Simulation summary

According to DFT-r2SCAN, a random solid solution of Nb0.75Ta0.25As (space group I41md) has an enthalpy of formation of -0.8 eV atom⁻¹. At the r2SCAN with HSE06 band edges level, the F_Se defect in wurtz-kesterite Li2ZnSnSe4 (Wyckoff position 2a at (0.38, 0.33, 0.25), chemical potentials most favourable to the defect) (remark: further charges may be stable) shows a formation energy at the VBM for charge state +1 of 0.48 eV, a formation energy at the VBM for charge state 0 of 1.88 eV and a formation energy at the VBM for charge state -1 of 3.18 eV. At the DFT-r2SCAN level, diffusion of the S_O-V_O complex in bixbyite indium(III) oxide (space group Ia-3) (+2 charge state) shows a 3D migration barrier of 2.41 eV and an energy of the highest saddle point for an impurity jump of 2.29 eV. At the DFT-r2SCAN level, the (10-11) surface of corundum-type Ti2O3 (space group R-3c) (ending in O over Ti, O and Ti) shows a surface energy per unit area of 1.9 J m⁻². At the r2SCAN+rVV10 level, NaUBr4 (space group C2/m) shows a site-resolved magnetic moment (U) of 2.74 μB. At the DFT-r2SCAN level, the (11-1) surface of NdNbO4 (space group C2/c) (ending in O over Nd, from the bulk band edges) (remark: 4f levels left out) shows a VBM depth below vacuum of 5.6 eV. According to r2SCAN with HSE06 band edges, the Li_Zn defect in ZnGa3ON3 (space group P1) (1a (0.16, 0.82, 0.25)) (remark: further charges may be stable) has an emission bandwidth at 300 K for electron capture by a center of charge 0 of 0.50 eV. At the DFT-r2SCAN level, the (010) surface of švenekite (calcium dihydrogen arsenate) (terminated by half a plane of H over H and O, from the bulk band edges) shows a VBM depth below vacuum of 8.0 eV. At the DFT-HSE06 level, the (100) surface of AgHfO(PO4) (space group C2/c) (terminated by O over O and AgHfOP, from the bulk band edges) shows a VBM depth below vacuum of 7.3 eV. According to r2SCAN+rVV10, TaBSe (space group R-3m) has a DOS at EF with SOC of 0.17 per eV per atom. According to DFT-r2SCAN, Co2Ni (110) (space group Cmcm) (terminated by half a plane of Co over CoNi) has a tensile surface stress τ averaged over in-plane directions of 1.3 N/m. At the DFT-HSE06 level, the (110) surface of YAG (YAG) (terminated by half a plane of Al over O, from the bulk band edges) shows a VBM depth below vacuum of 7.9 eV.